When Re(0001) bonded to GaN(101̄0) is calculated with r2SCAN+rVV10 with HSE06 band edges, the Schottky barrier to the conduction band is 1.12 eV. Measurements on Re on GaN find a Schottky barrier for electrons of 0.82 eV.
When the InₓAl₁₋ₓP (x = 0.625)/Ge heterojunction on Ge(110) is calculated with HSE06 + SOC, the valence band offset ΔE_v (positive if lower in the second layer) is -1.164 eV, the theoretical energy gap of the first layer is 2.075 eV and the theoretical energy gap of the second layer is 0.716 eV.